Computed values

In on Hf's site near the interface of amorphous HfO2 on amorphous In2O3, 5.4 Å into the amorphous HfO2 from interface 1, at a site bonded to 7 O; HISS (remark: one site in one model; a metastable level in HSE06; includes a wider rearrangement of the stack; involves a charge at which the stack's own anions bond to each other; the same calculation in HSE06 missed its lab check); thermodynamic transition level ε(+1/0) relative to the valence band maximum of amorphous In2O3 1.99 eV